DFT results

Compound; Symmetry; Case; Method; Specific surface energy [J/m2]
(001) Au2 Tm1 surface; No. 139; 9.0 Å slab; GGA-PBEsol; 1.20